{"compound": "rhombohedral Li4BaBi2", "space_group": "No. 166", "method": "HSE12", "calculated lowest direct band-gap energy E_dir [eV]": 1.385, "direction-averaged hole mass m_h (harmonic mean) [m_0]": 0.239}
{"compound": "monoclinic Rb2MgZn2Se4(0 1 0)", "space_group": "No. 12", "system": "8.0 Å thick film", "method": "HISS", "calculated lowest direct band-gap energy E_dir [eV]": 2.644}
{"compound": "orthorhombic ordered FrBr0.8I0.2(1 0 0)", "space_group": "No. 71", "system": "5.2 Å thick film", "method": "HSEsol", "calculated lowest direct band-gap energy E_dir [eV]": 4.415}
{"compound": "BeGeAs2", "space_group": "I-42d", "system": "(110) surface, 7.6 Å film", "method": "HSE06", "calculated lowest direct band-gap energy E_dir [eV]": 1.611}